First-principles data

At the B3LYP-D4/C-PCM level, the second transition state in the aqueous cleavage of the Si-O bond of Si(OSiH3)2(NH2)-OSiH3 (a cluster model of silicon oxynitride) by HF2⁻ (3 further explicit waters, etchant at 1 mol/L, associative path; at this point: Si-F forms) shows a silicon–oxygen separation along the bond to the leaving group of 1.674 Å, an imag. freq. (abs. value) of 82 1/cm, an incipient Si–F bond length of 2.559 Å and an entering group–reaction centre–leaving group angle of 75 deg.
According to B3LYP-D4/C-PCM, the fourth transition state in the aqueous cleavage of the Si-O bond of Si(OH)3-OAl(OH)2(H2O) (a cluster model of a silicate of Al) by HF (3 further explicit waters, etchant at 1 mol/L, associative path; at this point: 2 H transfers) has a silicon–oxygen separation along the bond to the leaving group of 1.827 Å and an imag. freq. (abs. value) of 518 1/cm.
At the B3LYP-D4/C-PCM level, the intermediate in the aqueous cleavage of the Si-O bond of Si(OH)3-OSn(OH)3 (a cluster model of a silicate of Sn) by water (3 further explicit waters, in pure water, associative path; at this point: adduct) shows a silicon–oxygen separation along the bond to the leaving group of 1.871 Å.
According to B3LYP-D4/C-PCM, the third transition state in the aqueous cleavage of the Si-O bond of SiF3-OSiH3 (a cluster model of SiO2) by HF with HCl (3 further explicit waters, etchant at 1 mol/L, its parts already together, associative path; at this point: Si-O forms) has a silicon–oxygen separation along the bond to the leaving group of 1.858 Å, an imag. freq. (abs. value) of 48 1/cm, an incipient Si–O bond length of 3.271 Å and an entering group–reaction centre–leaving group angle of 74 deg.
According to B3LYP-D4/C-PCM, the second transition state in the aqueous cleavage of the Si-O bond of Si(OH)3-OSi(OH)3 (a cluster model of SiO2) by NH3 (3 further explicit waters, etchant at 1 mol/L, associative path; at this point: Si-O breaks) has a silicon–oxygen separation along the bond to the leaving group of 2.655 Å and an imag. freq. (abs. value) of 66 1/cm.
At the B3LYP-D4/C-PCM level, the fourth intermediate in the aqueous cleavage of the Si-O bond of Si(NH2)3-OSiH3 (a cluster model of silicon oxynitride) by water (3 further explicit waters, in pure water, associative path; at this point: adduct) shows a silicon–oxygen separation along the bond to the leaving group of 1.756 Å.
According to B3LYP-D4/C-PCM, the third intermediate in the aqueous cleavage of the Si-O bond of SiF3-OSi(OH)F2 (a cluster model of SiO2) by F⁻ (3 further explicit waters, etchant at 1 mol/L, associative path; at this point: adduct) has a silicon–oxygen separation along the bond to the leaving group of 2.276 Å.
At the B3LYP-D4/C-PCM level, the Si-O scission intermediate (SiO₂ model cluster: Si(OSiH₃)₂(OH)-OSiH₃, etchant: F⁻, solvent: water) (3 further explicit waters, etchant at 1 mol/L, associative path; at this point: adduct) shows a silicon–oxygen separation along the bond to the leaving group of 1.760 Å, an internuclear separation R(Si–F) of the new bond of 1.747 Å and a ∠(new ligand–central atom–leaving group) of 178 deg.
At the B3LYP-D4/C-PCM level, the third transition state in the aqueous cleavage of the Si-O bond of Si(OH)F2-OSi(OH)3 (a cluster model of SiO2) by water (helped by H3PO4) (3 further explicit waters, etchant at 1 mol/L, associative path; at this point: H transfer) shows a silicon–oxygen separation along the bond to the leaving group of 1.833 Å and an imag. freq. (abs. value) of 576 1/cm.
According to ωB97X-D3(BJ), the gas-phase reaction Si(OCH3)3(CH2CH2CH3) + SiF(OH)(OSiH3)2 → Si(OCH3)2(CH2CH2CH3)(OSiF(OSiH3)2) + CH3OH (second reactant: a molecular model of a silanol beside a fluoride; surface modeled: silica) has a length of the new silicon–oxygen bond in the first reaction product of 1.64 Å, a Si–O Mayer bond order in the first product (new bond) of 1.12, a partial charge on the reaction-site silicon of the first product (Hirshfeld) of 0.53 e, a length of the newly formed H–O bond in the second product of 0.96 Å and a Mayer bond order of the new H-O bond in the second product of 0.98.
At the ωB97X-D3(BJ) level, the reactant complex of the gas-phase reaction Al(CH3CH(CH3)O)(CH3)2 + Si(NH2)4 → Al(CH3)2(NH2) + Si(NH2)3(OCH(CH3)2) (singlet; second reactant: a molecular model of an amino group; surface modeled: silicon nitride) shows a d(Si–O) for the bond formed by the reaction of 3.64 Å and a bond order (Mayer) of the Si–O bond formed on going from reactants to products of 0.00.
According to B3LYP-D4/C-PCM, the fifth intermediate in the aqueous cleavage of the Si-O bond of SiF3-OSi(NH2)3 (a cluster model of silicon oxynitride) by water (helped by H3PO4) (3 further explicit waters, etchant at 1 mol/L, associative path; at this point: adduct) has a silicon–oxygen separation along the bond to the leaving group of 2.029 Å.
At the B3LYP-D4/C-PCM level, the first intermediate in the aqueous cleavage of the Si-O bond of Si(OH)3-OH by HF (3 further explicit waters, etchant at 1 mol/L, associative path; at this point: adduct) shows a silicon–oxygen separation along the bond to the leaving group of 1.774 Å, an internuclear separation R(Si–F) of the new bond of 1.742 Å and a ∠(new ligand–central atom–leaving group) of 178 deg.
At the B3LYP-D4/C-PCM level, the second intermediate in the aqueous cleavage of the Si-O bond of Si(OSiH3)2F-OSiH3 (a cluster model of SiO2) by HF with H3PO4 (3 further explicit waters, etchant at 1 mol/L, its parts already together, associative path; at this point: adduct) shows a silicon–oxygen separation along the bond to the leaving group of 1.889 Å.
According to B3LYP-D4/C-PCM, the second transition state for Si–O bond cleavage by aqueous F⁻ in the SiO₂ cluster model Si(OSiH₃)(OH)₂-OSiH₃ (3 further explicit waters, etchant at 1 mol/L, associative path; at this point: Si-O breaks) has a silicon–oxygen separation along the bond to the leaving group of 2.429 Å and an imag. freq. (abs. value) of 113 1/cm.
At the ωB97X-D3(BJ) level, the transition state of the gas-phase reaction Si(CH3)3(OCH3) + SiH(NH2)3 → SiH(CH3)3 + Si(NH2)3(OCH3) (singlet path; second reactant: a molecular model of a hydride on nitride; surface modeled: silicon nitride) shows a d(Si–O) of the forming bond of 1.75 Å and a Mayer's bond order for the nascent silicon-oxygen bond of 0.75.